| Formula | Case | Functional | Remark | Core-level Zn 2p binding-energy shift (relative to its element's mean in the defect-free film) [eV] |
|---|---|---|---|---|
| amorphous InGaZnO4 of low density (5.53 g/cm³) | Zn atom (neighbours O at 1.90, 2.05, 2.24 and 2.30 Å; H at 1.66 Å; nearest metal In at 3.07 Å; 1.66 Å from the defect) at interstitial H (charge -1; as H on metal; nearest metals Zn at 1.7 Å, In at 1.9 Å, Zn at 3.0 Å, Ga at 3.3 Å and Ga at 3.5 Å) | HSE06 ΔSCF on r2SCAN geometries | not checked against measurements; a learned potential made the glass; usually not the lowest form at this charge; without the cell's charged background, about 0.2 eV higher per unit of positive charge | 0.04 |